Computed values

compound & symmetry & method & result \\
\hline
Nd3MoCr2B12 & No. 12 & r2SCAN meta-GGA & density 6.53 g/cm³; energy above competing phases 13 meV/atom; states at Fermi level 0.06 per eV per atom \\
CuBe3AlO5 & P3m1 & r2SCAN+U & density 4.10 g/cm³; energy above competing phases 5 meV/atom \\
Ti2Ta3C4O & R-3m & r2SCAN meta-GGA & density 10.88 g/cm³; energy above competing phases 39 meV/atom; cohesive energy 7.84 eV/atom; states at Fermi level 0.38 per eV per atom \\
Zn3Al & No. 166 & r2SCAN meta-GGA & density 6.27 g/cm³; energy above competing phases 24 meV/atom; cohesive energy 1.98 eV/atom; states at Fermi level 0.30 per eV per atom \\